DFT results

- reaction chd* → cyclo[CH2CHCHCHCHCH]* + H* on Ru(0001) precovered with 0.6 cymene per nm², 1.59 nm² cell, chd: 1,3-cyclohexadiene, cymene: p-cymene: RPBE//rev-vdW-DF2 (remark: the clean surface's cell may differ in width) TS energy shift, covered minus clean surface, gas-referenced 0.33 eV